First-principles data

OsRe₃N (space group P6₃mc, no. 186) was studied in r2SCAN (remark: metallic, and in good metals electrons carry most of the heat), where its Debye velocity v_D equals 3.80 km s⁻¹, its fastest elastic wave speed in any crystal direction equals 6.34 km s⁻¹, its slowest speed of sound in any crystal direction equals 3.29 km s⁻¹, its acoustic impedance Z (polycrystal) equals 120.9 MRayl and its κ_min (Cahill, 300 K) equals 1.12 W m⁻¹ K⁻¹.

Within r2SCAN, elpasolite AlNaRb₂F₆ is found to have a Debye velocity v_D of 3.06 km s⁻¹, a fastest elastic wave speed in any crystal direction of 4.87 km s⁻¹, a slowest speed of sound in any crystal direction of 2.60 km s⁻¹, an acoustic impedance Z (polycrystal) of 18.8 MRayl and a κ_min (Cahill, 300 K) of 0.89 W m⁻¹ K⁻¹.

Within r2SCAN, FeCr(BO3)2 (space group R-3) is found to have a Debye velocity v_D of 5.65 km s⁻¹, a fastest elastic wave speed in any crystal direction of 10.28 km s⁻¹, a slowest speed of sound in any crystal direction of 4.44 km s⁻¹, an acoustic impedance Z (polycrystal) of 38.9 MRayl and a κ_min (Cahill, 300 K) of 1.68 W m⁻¹ K⁻¹.

Within r2SCAN+rVV10, Mn₃CoTlO₈ (space group R3̄m, no. 166) is found to have a Debye velocity v_D of 2.15 km s⁻¹, a fastest elastic wave speed in any crystal direction of 6.97 km s⁻¹, a slowest speed of sound in any crystal direction of 1.13 km s⁻¹, an acoustic impedance Z (polycrystal) of 23.4 MRayl and a κ_min (Cahill, 300 K) of 0.85 W m⁻¹ K⁻¹.

Within r2SCAN, Pa₂RbCsSe₆ (space group Fm3̄m, no. 225) is found to have a Debye velocity v_D of 2.41 km s⁻¹, a fastest elastic wave speed in any crystal direction of 4.78 km s⁻¹, a slowest speed of sound in any crystal direction of 1.76 km s⁻¹, an acoustic impedance Z (polycrystal) of 23.3 MRayl and a κ_min (Cahill, 300 K) of 0.44 W m⁻¹ K⁻¹.

SnBaTl₄Te₄ (space group R3̄m, no. 166) was studied in r2SCAN+rVV10, where its Debye velocity v_D equals 1.42 km s⁻¹, its fastest elastic wave speed in any crystal direction equals 2.59 km s⁻¹, its slowest speed of sound in any crystal direction equals 1.08 km s⁻¹, its acoustic impedance Z (polycrystal) equals 17.2 MRayl and its κ_min (Cahill, 300 K) equals 0.25 W m⁻¹ K⁻¹.

Within r2SCAN+rVV10, Be₃RbH₇ (space group P1, no. 1) is found to have a Debye velocity v_D of 3.30 km s⁻¹, a fastest elastic wave speed in any crystal direction of 6.14 km s⁻¹, a slowest speed of sound in any crystal direction of 1.81 km s⁻¹, an acoustic impedance Z (polycrystal) of 8.8 MRayl and a κ_min (Cahill, 300 K) of 1.13 W m⁻¹ K⁻¹.

Within r2SCAN, calcite-type aluminium orthoborate is found to have a Debye velocity v_D of 7.14 km s⁻¹, a fastest elastic wave speed in any crystal direction of 12.24 km s⁻¹, a slowest speed of sound in any crystal direction of 5.60 km s⁻¹, an acoustic impedance Z (polycrystal) of 39.4 MRayl and a κ_min (Cahill, 300 K) of 1.85 W m⁻¹ K⁻¹.

BeNa₂SiO₄ (space group I4̄, no. 82) was studied in r2SCAN, where its Debye velocity v_D equals 4.78 km s⁻¹, its fastest elastic wave speed in any crystal direction equals 8.62 km s⁻¹, its slowest speed of sound in any crystal direction equals 3.11 km s⁻¹, its acoustic impedance Z (polycrystal) equals 22.6 MRayl and its κ_min (Cahill, 300 K) equals 1.44 W m⁻¹ K⁻¹.

Within r2SCAN+rVV10, SrRaAt₄ (space group Pm, no. 6) is found to have a Debye velocity v_D of 1.15 km s⁻¹, a fastest elastic wave speed in any crystal direction of 2.19 km s⁻¹, a slowest speed of sound in any crystal direction of 0.87 km s⁻¹, an acoustic impedance Z (polycrystal) of 12.9 MRayl and a κ_min (Cahill, 300 K) of 0.17 W m⁻¹ K⁻¹.

Within PBEsol, NaPd2O4 (space group Pm) is found to have a Debye velocity v_D of 2.48 km s⁻¹, a fastest elastic wave speed in any crystal direction of 6.61 km s⁻¹, a slowest speed of sound in any crystal direction of 1.62 km s⁻¹, an acoustic impedance Z (polycrystal) of 24.2 MRayl and a κ_min (Cahill, 300 K) of 0.86 W m⁻¹ K⁻¹.

cubic perovskite barium zirconium oxide was studied in r2SCAN, where its Debye velocity v_D equals 4.47 km s⁻¹, its fastest elastic wave speed in any crystal direction equals 7.19 km s⁻¹, its slowest speed of sound in any crystal direction equals 3.84 km s⁻¹, its acoustic impedance Z (polycrystal) equals 42.9 MRayl and its κ_min (Cahill, 300 K) equals 1.14 W m⁻¹ K⁻¹.

Th₄Y₄La₃ (space group I4/mmm, no. 139) was studied in PBEsol (remark: metallic, and in good metals electrons carry most of the heat), where its Debye velocity v_D equals 1.96 km s⁻¹, its fastest elastic wave speed in any crystal direction equals 3.33 km s⁻¹, its slowest speed of sound in any crystal direction equals 1.39 km s⁻¹, its acoustic impedance Z (polycrystal) equals 25.0 MRayl and its κ_min (Cahill, 300 K) equals 0.36 W m⁻¹ K⁻¹.

SrLaAlO₄ (LSAO) (space group I4mm, no. 107) was studied in r2SCAN, where its Debye velocity v_D equals 4.32 km s⁻¹, its fastest elastic wave speed in any crystal direction equals 7.11 km s⁻¹, its slowest speed of sound in any crystal direction equals 3.49 km s⁻¹, its acoustic impedance Z (polycrystal) equals 40.9 MRayl and its κ_min (Cahill, 300 K) equals 1.22 W m⁻¹ K⁻¹.

Within r2SCAN+rVV10, CaAl2Si2-type Cd₂BaAs₂ is found to have a Debye velocity v_D of 2.44 km s⁻¹, a fastest elastic wave speed in any crystal direction of 4.08 km s⁻¹, a slowest speed of sound in any crystal direction of 1.96 km s⁻¹, an acoustic impedance Z (polycrystal) of 24.1 MRayl and a κ_min (Cahill, 300 K) of 0.49 W m⁻¹ K⁻¹.

Within PBE, SnCuTh (space group I4₁md, no. 109) (remark: metallic, and in good metals electrons carry most of the heat) is found to have a Debye velocity v_D of 2.39 km s⁻¹, a fastest elastic wave speed in any crystal direction of 4.17 km s⁻¹, a slowest speed of sound in any crystal direction of 1.98 km s⁻¹, an acoustic impedance Z (polycrystal) of 38.0 MRayl and a κ_min (Cahill, 300 K) of 0.53 W m⁻¹ K⁻¹.

GaBeKAs₂ (space group I4̄m2, no. 119) was studied in r2SCAN+rVV10, where its Debye velocity v_D equals 2.39 km s⁻¹, its fastest elastic wave speed in any crystal direction equals 5.35 km s⁻¹, its slowest speed of sound in any crystal direction equals 1.74 km s⁻¹, its acoustic impedance Z (polycrystal) equals 16.7 MRayl and its κ_min (Cahill, 300 K) equals 0.58 W m⁻¹ K⁻¹.